Simulation summary

[r²SCAN] CaRh4Th (F-43m): density of states at the Fermi level with spin-orbit coupling = 0.53 per eV per atom